[r2SCAN meta-GGA] (11-21)-oriented GaMgTm surface in P-62m, No. 189, terminated by MgGa over Tm: work function = 3.79 eV
[HSE06 hybrid DFT] alpha-alumina in R-3c, No. 167, complex formed by a vacant oxygen site and silicon incorporated on the aluminum sublattice (Va_{O}–Si_{Al}) (remark: Si_Al–v_O can rearrange into a lower defect; shallow levels aren't counted): highest stable charge = 3 e
[r2SCAN meta-GGA] (01-11)-oriented hexagonal perovskite Ba5O15Ta4 surface, terminated by O over Ba, from the bulk band edges: electron affinity = 0.11 eV
[r2SCAN+rVV10 with HSE06 band edges] BaBi2Mg2 in P-3m1, No. 164, oxygen incorporated on the bismuth sublattice (O_{Bi}), growth conditions most conducive to defect formation: formation energy with Fermi level in mid gap = 2.81 eV
[r2SCAN with HSE06 band edges] Ba2FInO3 in P4/nmm, No. 129, indium on the barium site (In_{Ba}), 2c position, (x, y, z) = (0.25, 0.25, 0.38) (remark: further charges may be stable): transition level above valence band (+1/-1) = 2.15 eV, transition level below conduction band (+1/-1) = 1.47 eV
[HSE06 hybrid DFT] (210)-oriented NaCl-type potassium hydride surface, terminated by a half layer of KH over KH, from the bulk band edges: ionization potential = 4.59 eV
[HSE06 hybrid DFT] (001)-oriented β-rhenium tetrachloride surface in P2/c, No. 13, terminated by Cl over Cl and Cl, from the bulk band edges: electron affinity = 5.22 eV
[r2SCAN+rVV10] Hf0.762W0.238Se2 in P-3m1, random alloy: energy of formation = -1.23 eV per atom
[r2SCAN meta-GGA] YWN2 in Pnma: energy of formation = -1.26 eV per atom
[r2SCAN with HSE06 band edges] scandium dioxide in C2/m, No. 12, vacant oxygen site (Va_{O}), Wyckoff 4i, x = 0.4, y = 0, z = 0.55, at equilibrium with the decomposition phases (remark: further charges may be stable): formation energy with Fermi level at valence band top (charge 0) = 0.72 eV
[r2SCAN+rVV10 with HSE06 band edges] CdMg2Te3 in Cc, No. 9, tellurium on the cadmium site (Te_{Cd}), growth conditions most conducive to defect formation: formation energy with Fermi level at valence band top (charge +2) = 0.65 eV, formation energy with Fermi level at valence band top (charge +1) = 0.95 eV, formation energy with Fermi level at valence band top (charge 0) = 1.73 eV, formation energy with Fermi level at valence band top (charge -1) = 3.54 eV, formation energy with Fermi level at valence band top (charge -2) = 5.40 eV
[r2SCAN meta-GGA] (110)-oriented melilite-type strontium zinc silicate surface, terminated by Sr over 2 O, from the bulk band edges: ionization potential = 5.20 eV